Compound, Symmetry, System, Functional, Remark, Isotropic part of the zinc-67 hyperfine coupling [MHz], Axial component (A∥ − A_iso)/2 of the ⁶⁷Zn hyperfine tensor [MHz]
zincite (zinc monoxide), -, "Pt replacing Zn, charge -1, spin 1/2, about Cs symmetry, nucleus: Zn with 4 O at 1.95 to 2.02 Å, 3.73 Å from the atom with the most spin", hybrid DFT (HSE06), the isotropic part lacks core polarization, 7.69, 0.69
wurtzite aluminium nitride, P63mc, "Zn replacing Al adjacent to Zn replacing Al, charge 0, spin 1, about Cs symmetry, nucleus: Zn with 4 N at 1.94 to 2.30 Å, part of the defect, 1.98 Å from the atom with the most spin", r²SCAN on HSE06 geometries, sensitive to the k-mesh; the isotropic part lacks core polarization, -25.5, 3.98